Computed values

We ran r²SCAN on the V-Co-Ga compound VCoGa5 (P4/mmm, #123) and found that its ρλ along the worst axis is 26.9 ×10⁻¹⁶ Ω m².
We ran r²SCAN on Pt2AlO6 (Pnnm) and found that its ρλ along the worst axis is 38.7 ×10⁻¹⁶ Ω m² and its transport spin polarization Pt is -100 %.
We ran r²SCAN on the Mg-Ni-Rh-Zn compound Mg3NiRh2Zn3 (P-62m, #189) and found that its ρλ along the worst axis is 18.3 ×10⁻¹⁶ Ω m².
We ran r²SCAN on V6WCr (Cmmm) and found that its ρλ along the worst axis is 11.8 ×10⁻¹⁶ Ω m².
When the Mn-Cu compound Mn2Cu (P-1, #2) is calculated with r²SCAN, the ρλ along the worst axis is 43.9 ×10⁻¹⁶ Ω m².
When Y4SiAs2Se (I-4m2, #119) is calculated with r²SCAN, the ρλ along the worst axis is 84.1 ×10⁻¹⁶ Ω m².
We ran r²SCAN on lanthanum yttrium magnesium sulfide (La3Y3MgS8) (R-3m, #166) and found that its ρλ along the worst axis is 24.3 ×10⁻¹⁶ Ω m².
When nickel germanide (Ni2Ge) (P21/m, #11) is calculated with r²SCAN, the ρλ along the worst axis is 27.3 ×10⁻¹⁶ Ω m².
We ran r²SCAN on the Ba-Ca-Au compound Ba8CaAu4 (C2/m, #12) and found that its ρλ along the worst axis is 55.9 ×10⁻¹⁶ Ω m² and its transport spin polarization Pt is -7 %.
When calcium aluminum germanide (CaAlGe) (P63/mmc, #194) is calculated with r²SCAN, the ρλ along the worst axis is 68.6 ×10⁻¹⁶ Ω m².
When NbPdAuZn (P4mm) is calculated with r²SCAN, the ρλ along the worst axis is 18.5 ×10⁻¹⁶ Ω m².
We ran r²SCAN on the Ca-Ni-Zn compound CaNi4Zn8 (I4/mmm, #139) and found that its ρλ along the worst axis is 17.6 ×10⁻¹⁶ Ω m².